Simulation summary

Task: estimate the revM06 result for InGa2AlP4 (space group P-4m2).
Answer: calculated Eg^dir 3.395 eV

Task: estimate the DFT (PBEsol) result for FeCo4Al3 (space group P4/mmm) (remark: without LO-TO splitting).
Answer: highest Γ-point phonon frequency 402 cm-1

Q: What does DFT-LDA give for Zr3Pb (space group Cmcm)?
A: The density of states N(E) averaged over approximately EF ± 0.2 eV is 0.782 states/eV per atom.

Q: What does r2SCAN+SOC give for V2Mo (space group I4/mmm)?
A: The formation enthalpy is -0.09 eV/atom.

Q: What does r2SCAN meta-GGA give for antifluorite sodium monosulfide (space group Fm-3m)?
A: The a-axis length is 6.491 Å, the mass per unit volume is 1.895 g/cm³, the average nearest-neighbor distance is 2.811 Å and the average bond length from S to its 8 closest atoms is 2.811 Å.
Experimentally, it has a = 6.53 Å (fluorite, X-ray diffraction) and a density of 1.856 g/cm³ (C1).

Task: estimate the RPA@r2SCAN result for CoGaSn (space group F-43m).
Answer: formation enthalpy -0.09 eV/atom

Q: What does DFT (PBEsol) give for K2YTlI6 (space group R3)?
A: The compression modulus is 13 GPa.

Task: estimate the r2SCAN+D3(BJ) result for As2S3 (space group Pnma) (on the lattice of Sb2S3).
Answer: lowest optical-branch frequency at the BZ center (negative for an imaginary mode) -101.9 cm-1

Task: estimate the r2SCAN meta-GGA result for Sr2Ru4Si2AsP (space group Amm2) (-3% uniaxial strain along [010]).
Answer: largest P–ligand distance in the first coordination shell 2.298 Å and average strain perpendicular to the loading direction 0.960 %

Q: What does HSE06 hybrid DFT give for CsKTl2O2 (space group Cm)?
A: The lowest optical-branch frequency at the BZ center (negative for an imaginary mode) is 44.64 cm-1.

Task: estimate the HSE06 hybrid DFT result for AlB4As5 (space group R3m).
Answer: calculated Eg^dir 1.653 eV

Q: What does DFT (PBEsol) give for KNbTe2 (space group P63/mmc) (remark: without LO-TO splitting)?
A: The highest Γ-point phonon frequency is 264 cm-1.

Task: estimate the MACE-MPA-0 (machine-learned potential) result for BaLaMg2 (space group P4/mmm).
Answer: formation enthalpy -0.02 eV/atom

Q: What does SevenNet-l3i5 (machine-learned potential) give for monoclinic aluminum orthoniobate (uniaxially strained by -1.5% along [010])?
A: The mean atomic volume is 12.2 Å3/atom.

Task: estimate the SevenNet-l3i5 (machine-learned potential) result for Ti2CuC (space group P63/mmc).
Answer: G_VRH 63.52 GPa, VRH-averaged elastic modulus E 164.1 GPa, second-order elastic constant C11 245.1 GPa, second-order elastic constant C12 96.05 GPa, second-order elastic constant C13 95.75 GPa and second-order elastic constant C33 150.8 GPa

Task: estimate the HSE06 hybrid DFT result for zinc-blende magnesium telluride ((001) in-plane biaxial strain of +1.6%).
Answer: calculated bandgap 3.14 eV
In experiments on unstrained MgTe (zincblende, F-43m), the band gap is 3.4 eV (direct, low temperature).

Q: What does DFT (PBEsol) give for PbCdSn2Te4 (space group P2/m)?
A: The mean atomic volume is 30.6 Å3/atom.

Task: estimate the HSE06 hybrid DFT result for ZnAu2Al (space group P4/mmm).
Answer: compression modulus 130 GPa

Q: What does optPBE-vdW give for Mg2NiAu (space group Fm-3m)?
A: The lowest optical-branch frequency at the BZ center (negative for an imaginary mode) is 92.32 cm-1.

Task: estimate the HSEsol result for IrPtO4 (space group Cmmm).
Answer: mean atomic volume 10.4 Å3/atom

Q: What does DFT-LDA give for SnTaNbS4O2 (space group Cm) (remark: doubtful: it includes the strain energy of another functional's geometry)?
A: The energy of mixing ΔE_mix (reference states: SnTaNbO6 and SnTaNbS6, both in space group Cm) is -70.17 meV atom⁻¹.

Q: What does r2SCAN meta-GGA give for Co2PdAl3 (space group P4/mmm) (remark: without LO-TO splitting)?
A: The highest Γ-point phonon frequency is 397 cm-1.

Q: What does r2SCAN meta-GGA give for AlPOS3 (space group P1)?
A: The mean atomic volume is 21.0 Å3/atom.

Q: What does r2SCAN+D3(BJ) give for Ba2SrW2O9 (space group R-3m) (remark: doubtful)?
A: The directionally averaged hole effective mass (harmonic mean) is 1.653 m0.

Task: estimate the rVV10 result for MgVI4 (space group R-3m) (uniaxially strained by +3.6% along [11-20]).
Answer: net spin moment 0.50 μB per atom

Task: estimate the DFT (PBEsol) result for Ta2Mo (space group Cmcm) (remark: without LO-TO splitting).
Answer: highest Γ-point phonon frequency 224 cm-1

Task: estimate the HSE06+D3(BJ) result for Hf3Se2 (space group I4/mmm).
Answer: mean atomic volume 19.7 Å3/atom

Q: What does r2SCAN meta-GGA give for Y2Hf2O7 (yttrium hafnate) (space group C2/m)?
A: The mean atomic volume is 16.2 Å3/atom.

Task: estimate the rev-vdW-DF2 result for AlSbSiSe (space group P3m1) (remark: without LO-TO splitting).
Answer: highest Γ-point phonon frequency 466 cm-1

Q: What does DFT-LDA give for Mg4TeSe3 (space group P-43m)?
A: The polycrystalline longitudinal sound velocity is 4.341 km s⁻¹, the aggregate shear-wave velocity VS is 2.024 km s⁻¹ and the elastic-constant Debye temperature TD is 226.5 K.

Task: estimate the BEEF-vdW result for Rb2Ag2TiSe4 (space group C222).
Answer: formation enthalpy -0.95 eV/atom

Task: estimate the r2SCAN meta-GGA result for LuBiV2O8 (space group I-4m2).
Answer: formation enthalpy -2.70 eV/atom